crystal  case  functional  remark  result
a-InGaZnO$_4$ (cooling rate 270 K/ps)  O atom (bonded to 2 In and 1 Ga; to 3 In and 1 Ga without the defect; 2.19 Å from the defect) at an O vacancy (charge 0; the missing O was bonded to 2 In and 1 Ga; nearest metals Ga at 1.1 Å, In at 2.0 Å, In at 3.0 Å, Zn at 3.2 Å and In at 3.6 Å)  LAK on r2SCAN geometries  such values missed their lab check; a learned potential made the glass; includes a lasting rearrangement of the glass  ¹⁷O quadrupole coupling constant (C_Q) 4.32 MHz
amorphous 2:1:2 indium-gallium-zinc oxide  O atom (bonded to 2 In and 1 Zn; 2.94 Å from the defect) at interstitial H (charge -1; as H on metal; nearest metals Zn at 1.7 Å, In at 1.8 Å, In at 2.4 Å, In at 3.1 Å and Zn at 3.6 Å)  r2SCAN  such values missed their lab check; a learned potential made the glass; usually not the lowest form at this charge  ¹⁷O quadrupole coupling constant (C_Q) 5.39 MHz; quadrupole asymmetry parameter η 0.33
amorphous 1:3:6 indium-gallium-zinc oxide  O atom (bonded to 3 Zn; to 1 In and 2 Zn without the defect; 2.94 Å from the defect) at an O vacancy holding one H (charge -1; as H on metal; the missing O was bonded to 1 In, 1 Ga and 2 Zn; nearest metals Ga at 1.9 Å, Zn at 2.0 Å, Zn at 2.3 Å, In at 2.9 Å and Zn at 3.5 Å)  r2SCAN  such values missed their lab check; a learned potential made the glass; it may ionize in a larger cell; metals trap two of the electrons, and in HSE06 such forms are almost never as stable as charge +1  ¹⁷O quadrupole coupling constant (C_Q) 5.17 MHz; quadrupole asymmetry parameter η 0.71
amorphous In-Ga oxide (In:Ga = 3:1)  O atom (bonded to 2 In and 2 Ga at 1.90 to 2.19 Å), defect-free, quenched sample 1  HSE06 on r2SCAN geometries  such values missed their lab check; a learned potential made the glass  ¹⁷O quadrupole coupling constant (C_Q) 2.45 MHz
amorphous 1:3:2 indium-gallium-zinc oxide  O atom (bonded to 1 In and 2 Ga at 1.82 to 2.23 Å), melt-quench model no. 2, without defects  LAK on r2SCAN geometries  such values missed their lab check; a learned potential made the glass  ¹⁷O quadrupole coupling constant (C_Q) 5.62 MHz
amorphous 3:1:2 indium-gallium-zinc oxide  O atom (bonded to 2 In and 1 Zn at 2.01 to 2.14 Å), melt-quench model no. 7, without defects  LAK on r2SCAN geometries  such values missed their lab check; a learned potential made the glass; the sign means little, as η is near 1  ¹⁷O quadrupole coupling constant (C_Q) -2.98 MHz
amorphous InGaO_x (In/Ga = 1/5)  O atom (bonded to 1 In and 2 Ga at 1.85 to 2.13 Å) (the 3rd highest in coupling of 3 such), melt-quench model no. 2, without defects  LAK on r2SCAN geometries  such values missed their lab check; a learned potential made the glass  ¹⁷O quadrupole coupling constant (C_Q) 5.03 MHz